Q: What does hybrid DFT (HSE06) give for Ba2AsN2 (C2/m)?
A: The calculated Eg^dir is 1.26 eV.